Calculated properties

1. MoW3S7Te, 2D sheet, -2.4% equibiaxial in-plane strain: r²SCAN mean NN distance 2.415 Å, thickness between the outermost atoms 3.681 Å, smallest first-neighbour distance of molybdenum 2.385 Å, largest Mo–ligand distance in the first coordination shell 2.403 Å
2. Ge2InSbTe5 (P3m1), +3% uniaxial strain along [1-100], other dimensions held: rVV10 mean NN distance 2.971 Å, smallest first-neighbour distance of antimony 3.046 Å, largest Sb–ligand distance in the first coordination shell 3.257 Å
3. Se (P3_121), [0001] axis strained by +1.5%, remaining dimensions unchanged: PBE+D3(BJ) mean NN distance 2.445 Å, smallest first-neighbour distance of selenium 2.445 Å, largest Se–ligand distance in the first coordination shell 2.445 Å
4. NiSnAs2 (R3m), +2% uniaxial strain along [11-20], other dimensions held: GGA-PBE mean NN distance 2.421 Å, smallest first-neighbour distance of nickel 2.323 Å, largest Ni–ligand distance in the first coordination shell 2.374 Å
5. cinnabar CdTe (P3121), on the lattice of HgTe: GGA-PBEsol mean NN distance 2.800 Å, avg. NN distance at the Cd site (4 neighbors) 2.832 Å
6. InSbSeTe2, 2D sheet, +0.5% equibiaxial in-plane strain: GGA-PBE mean NN distance 2.953 Å, thickness between the outermost atoms 6.793 Å, smallest first-neighbour distance of antimony 2.996 Å, largest Sb–ligand distance in the first coordination shell 3.032 Å
7. Ta2VNb3C6 (C2/m), +2.25% biaxial strain in the (100) plane, other dimensions held: r²SCAN mean NN distance 2.191 Å, smallest first-neighbour distance of vanadium 2.196 Å, largest V–ligand distance in the first coordination shell 2.236 Å
8. InGaPSb (Pm), +1.5% biaxial strain in the (001) plane, other dimensions held: GGA-PBE mean NN distance 2.560 Å, smallest first-neighbour distance of gallium 2.436 Å, largest Ga–ligand distance in the first coordination shell 2.736 Å
9. Cd3Mg3S5Se (P3m1), strained +4.5% in shear between [1-100] and [11-20]: GGA-PBE mean NN distance 2.513 Å, smallest first-neighbour distance of magnesium 2.461 Å, largest Mg–ligand distance in the first coordination shell 2.598 Å
10. MoWNb2S8 (Cm), ε_biax = -3.6% in the (100) plane, all other strains zero: PBE+D3(BJ) mean NN distance 2.397 Å, smallest first-neighbour distance of molybdenum 2.389 Å, largest Mo–ligand distance in the first coordination shell 2.393 Å
11. K2ZrWO6 (P4/mmm), +1.5% shear strain between [110] and [001]: r²SCAN mean NN distance 2.129 Å, smallest first-neighbour distance of oxygen 1.862 Å, largest O–ligand distance in the first coordination shell 2.017 Å
12. Sn8SSe4Te3 (Pm), in the Ge8SSe4Te3 lattice: r²SCAN+rVV10 mean NN distance 2.739 Å, avg. NN distance at the Sn site (3 neighbors) 2.782 Å
13. Mo3WN4 (P-6m2), [0001] axis strained by -4.5%, remaining dimensions unchanged: GGA-PBEsol mean NN distance 2.109 Å, smallest first-neighbour distance of molybdenum 2.102 Å, largest Mo–ligand distance in the first coordination shell 2.167 Å
14. TlSbO2 (P4mm), ε_biax = -2.25% in the (001) plane, all other strains zero: PBE+D3(BJ) mean NN distance 2.190 Å, smallest first-neighbour distance of thallium 2.512 Å, largest Tl–ligand distance in the first coordination shell 2.512 Å
15. Al8BC5 (R-3m), +1.6% uniaxial strain along [0001], other dimensions held: GGA-PBEsol mean NN distance 1.997 Å, smallest first-neighbour distance of carbon 1.942 Å, largest C–ligand distance in the first coordination shell 2.225 Å
16. InScY2N4 (R3m), strained +0.75% in shear between [1-100] and [0001]: GGA-PBEsol mean NN distance 2.330 Å, smallest first-neighbour distance of scandium 2.261 Å, largest Sc–ligand distance in the first coordination shell 2.337 Å